First-principles data

DFT-r2SCAN gives a Ni-on-Fe substitution (NiFe) in monoclinic FeO3Rb3 (#12) (1/4 substitution) a substitution energy of 1.96 eV.

DFT-HSE06 gives an In-on-Tl substitution (InTl) (site 1 of 2) in monoclinic Br4KNaTl2 (#10) (1/8 substitution) (remark: doubtful: it includes the strain energy of another functional's geometry) a substitution energy of 0.50 eV.